Compound & Space group & Case & Functional & Remark & Result \\
\hline
orthorhombic La$_2$AgCu(110) surface & Pmc2$_1$ & 7.3 Å film & PBEsol & - & E$_{surf}$ 1.1 J/m^2 \\
tetragonal NbRu$_2$Fe & P4/mmm & - & r2SCAN & - & elastic constant C$_{12}$ 190.1 GPa; elastic constant C$_{13}$ 152.4 GPa; elastic constant C$_{33}$ 380.2 GPa; elastic constant C$_{44}$ 96.47 GPa; maximum local spin moment 3.453 Bohr magnetons; ν (Hill average) 0.309 \\
hexagonal Ni$_6$InSb & P$\bar{6}$m2 & - & PBEsol & - & electronic DOS in a window of about ±0.4 eV centered on the Fermi energy 0.903 states/eV per atom \\
monoclinic Sc$_3$Al$_3$N$_2$O$_6$ & C2/m & neutral N monovacancy (V$_{\mathrm{N}}$), 28-atom cell & AM05 & doubtful: the moment doesn't fit the electron count, so bands are partly filled on this k-mesh & calculated largest energy gap near the Fermi level 0.745 eV; calculated E$_{LUMO}$ − E$_{HOMO}$ 0.000 eV \\
NbMn4In & F-43m & neutral In vacancy, 24-atom cell, from the pure elements & PBEsol & - & formation energy 3.0 eV \\
orthorhombic Sr$_4$RuGaO$_8$ & Cmmm & - & HSE12s & not the ground state & calculated E$_{LUMO}$ − E$_{HOMO}$ 2.667 eV; maximum local spin moment 1.891 Bohr magnetons \\
triclinic RuCoNi$_3$Ag$_3$ & P1 & - & HSE06 & - & electronic DOS in a window of about ±0.4 eV centered on the Fermi energy 0.310 states/eV per atom; spin polarization near the Fermi level -22.48 %; maximum local spin moment 2.183 Bohr magnetons \\
Ga4TeSe3 & P21/m & neutral Ga interstitial, 32-atom cell, from the pure elements & MACE-MPA-0+D3(BJ) (machine-learned potential) & - & formation energy 0.7 eV \\
Y2LuScO6 & P21/c & (010) surface, 5.5 Å film & r2SCAN & - & E$_{surf}$ 1.5 J/m^2 \\
monoclinic ThTa$_2$O$_7$ & C2/m & - & r2SCAN & - & calculated largest energy gap near the Fermi level 3.221 eV; calculated E$_{LUMO}$ − E$_{HOMO}$ 3.221 eV \\
hexagonal Y$_3$Rh$_3$In$_2$ & P6$_3$/mcm & - & HISS & - & electronic DOS in a window of about ±0.4 eV centered on the Fermi energy 0.471 states/eV per atom \\
monoclinic Mg$_2$CdZnS$_4$(010) surface & Cm & 8.0 Å film & PBEsol & - & conduction band minimum below the vacuum level 3.7 eV \\
ScTl2InBr6 & R3 & neutral Tl vacancy (site 2 of 2), 30-atom cell, from the pure elements & r2SCAN & - & formation energy 1.9 eV \\
hexagonal ScNi$_2$Sb(10$\bar{1}$0) surface & P6$_3$/mmc & 10.9 Å film & PBEsol & - & E$_{surf}$ 2.0 J/m^2 \\
tetragonal WMoCr(100) surface & P4/nmm & 4.6 Å film & LDA & doubtful: it includes the strain energy of another functional's geometry & E$_{surf}$ 3.9 J/m^2 \\
tetragonal Sr$_8$Sb$_5$Te & I$\bar{4}$ & Sr-site Ba (Ba$_{\mathrm{Sr}}$) (site 1 of 2), 1 in 16 & PET-OMat-S (machine-learned potential) & - & substitution energy E$_{sub}$ 0.1 eV \\
monoclinic Ba$_2$PtAs$_2$(010) surface & C2/m & 8.5 Å film & vdW-DF3-opt1 & - & calculated band gap 0.0 eV \\
orthorhombic NbWS$_3$Te & Pmm2 & W-site Al (Al$_{\mathrm{W}}$) (10-fold site), 1 in 4 & r2SCAN+rVV10 & - & lattice parameter along the a axis 3.264 Å; unit cell dimension b 13.01 Å; c-axis lattice parameter 5.899 Å; average bond length at the dopant site (2 nearest neighbors) 2.293 Å; per-atom volume change ΔV/V$_0$ 0.149 % \\
Ti3Sb & I4/mmm & neutral Ti vacancy (site 2 of 2), 36-atom cell, Ti-rich & MACE-MPA-0 (machine-learned potential) & - & formation energy 1.3 eV \\
orthorhombic Zr$_2$PtSi$_2$Ge & Pmn2$_1$ & - & r2SCAN+SOC & - & electronic DOS in a window of about ±0.4 eV centered on the Fermi energy 0.330 states/eV per atom \\
hexagonal Ta$_3$W$_2$N$_5$ & P$\bar{6}$m2 & neutral N monovacancy (V$_{\mathrm{N}}$) (site 1 of 3), 40-atom cell & HSE06 & - & electronic DOS in a window of about ±0.4 eV centered on the Fermi energy 0.226 states/eV per atom \\
CsRbSb2S4 & C2 & (100) surface, 15.8 Å film & vdW-DF-C09 & doubtful: it includes the strain energy of another functional's geometry & E$_{surf}$ 0.3 J/m^2 \\
orthorhombic SrZrSe$_3$(010) surface & Pnma & 7.9 Å film & r2SCAN & - & E$_{surf}$ 0.6 J/m^2 \\
monoclinic FePdTe$_4$ & P2/m & - & SevenNet-0 (machine-learned potential) & - & V/N 25 Å³ per atom \\